Computed values

HSE predicts that DB_As (back bonds to two Ga) near the interface between Al<sub>2</sub>O<sub>3</sub> and (001)-oriented GaAs with As termination (0.7 Å into the GaAs from interface 1, the upper As-terminated (001) face of GaAs against Al2O3, total charge +1, reaction: As-H + H on an anion → bare As + H2) (remark: one path at one site in one model; the bonds that change differ from those named; not checked against measurements) has a reactant-state energy relative to the separated neutral dangling bond, H<sub>2</sub> gas molecule and hole at the top of the GaAs valence band of 0.95 eV, an energy of the transition state measured from the separated neutral dangling bond, H<sub>2</sub> gas molecule and hole at the top of the GaAs valence band of 1.16 eV and a relative energy of the final state (zero = isolated neutral dangling bond + H<sub>2</sub> gas + hole at E<sub>V</sub> of GaAs) of -0.92 eV.